DFT results

- Sr2MnS2F2 (space group P-4m2), In_Mn defect, 1 out of 4: optB88-vdW (remark: doubtful: it includes the strain energy of another functional's geometry) substitution energy 1.1 eV
- SbVO4 (space group Pbcn): r²SCAN (remark: doubtful: two programs disagree under PBEsol) me* 1.64 m0
- Ca3PdIn3Sn2 (space group P-62m), (10-10) surface, 13.1 Å film: HSE06 (remark: doubtful) density of states within about 0.2 eV of the Fermi energy 0.411 states/eV per atom
- Y6AsN2S2(110) (space group C2/m), 10.6 Å slab: r²SCAN+D3(BJ) vacuum work function 2.8 eV
- CoNiCu (space group P4mm): PBEsol calculated energy gap 0.0 eV
- PdCuSn2(11-20) (space group P-3m1), 8.2 Å slab: N12 density of states within about 0.2 eV of the Fermi energy 0.501 states/eV per atom
- CdCl2, two-dimensional crystal: r²SCAN E_vac − E_CBM 3.7 eV
- Mo4Se3Te5 (space group Pm): LDA calculated max. energy gap near EF 0.769 eV, calculated energy of the lowest unoccupied state relative to the highest occupied state 0.769 eV
- NaTaN2(110) (space group I-42d), 15.0 Å slab: HISS E_vac − E_CBM 2.3 eV
- MoRh2Al(110) (space group P4/mmm), 6.0 Å slab: vdW-DF-cx density of states within about 0.2 eV of the Fermi energy 0.941 states/eV per atom
- Y4SnC2Bi(11-20) (space group P-6m2), 9.0 Å slab: HSE06 calculated energy gap 0.0 eV
- KH2N (space group P2_12_12), N_i^0 defect, 32-atom supercell: PBEsol total magnetic moment per cell 1 μ_B